Computed values

When a slab model of the orthorhombic Pca21 ZrO₂ (111) surface (free-standing, 10 cation layers) (polarization along c, 1 OH⁻ adsorbed on the positive surface and 1 H⁺ on the negative surface per 46 Å² cell) is calculated with LDA on r2SCAN+rVV10 geometries (remark: not checked against measurements; sensitive to the arrangement of H), the vacuum level difference between the polar faces (positive minus negative) is 0.55 eV.
When a slab model of the orthorhombic Pca21 Hf₀.₅Zr₀.₅O₂ (011) surface (free-standing, 8 cation layers) (polar axis c, Hf and Zr in alternate planes, at -1.5% biaxial strain, with 1 × (OH⁻ added on the positive face and H⁺ added on the negative face) per 36 Å² cell) is calculated with LDA on r2SCAN+rVV10 geometries (remark: not checked against measurements; sensitive to the arrangement of H), the vacuum level difference between the polar faces (positive minus negative) is 0.75 eV.